DFT results

Formula  Space group  Case  Theory  Remark  Result
monoclinic Mg2HfSn2Se8  #4  -  r2SCAN+rVV10  -  bulk modulus 47 GPa
cubic beryllium molybdate  #223  -  DD-r2SCANH with spin-orbit coupling  -  smallest vertical gap relative to the band gap Eg, both from DD-r2SCANH 0.00 eV
tetragonal Y11Ge10  #139  -  r2SCAN  -  ΔEf -0.96 eV per atom
rhombohedral NaTiTa2N4  #166  -  r2SCAN  -  ΔEf -1.30 eV per atom
tetragonal BaMn4FeGe3  #123  -  r2SCAN  the magnetic order is undecided  net magnetic moment μ 0.00 Bohr magnetons per atom
tetragonal CuAlSiSe4  #82  -  HSE06  -  calculated bandgap 3.13 eV
Ta7PtB8  Pmmn  -  r2SCAN  -  volume 11.1 Å³/atom
Hg2ScIn3Sn2S12  Imm2  (100) surface  r2SCAN+rVV10  -  E_surf 0.57 J/m2
Nb2MoCN2  Amm2  -  PBEsol  -  ΔEf -0.93 eV per atom
Sc2AlTe  Cmcm  (010) surface  r2SCAN  -  vacuum work function 3.84 eV
monoclinic Ba2PbTiO6  #8  -  r2SCAN  -  ΔEf -2.64 eV per atom
La8Ge5Se  I-4  neutral Se vacancy, Se-rich  r2SCAN  -  defect formation enthalpy ΔHf 4.97 eV